Simulation summary

* monoclinic intermetallic La4AgAuPb4 [Cm]: BEEF-vdW (remark: doubtful: it includes the strain energy of another functional's geometry) enthalpy of formation -0.48 eV/atom
* ilmenite-type zinc metatitanate [R-3]: RPA@r2SCAN (remark: doubtful: it includes the strain energy of another functional's geometry) enthalpy of formation -2.62 eV/atom [measured: formation enthalpy = -309.1 kcal/mol, or -2.681 eV/atom (298 K)]
* orthorhombic tantalum rhenium silicide (Ta3Re4Si) [Pmmm]: r2SCAN+rVV10 (remark: doubtful: it includes the strain energy of another functional's geometry) enthalpy of formation -0.38 eV/atom
* GeSnSeTe [P63mc]: HSE06 hybrid DFT (remark: doubtful: it includes the strain energy of another functional's geometry) enthalpy of formation -0.10 eV/atom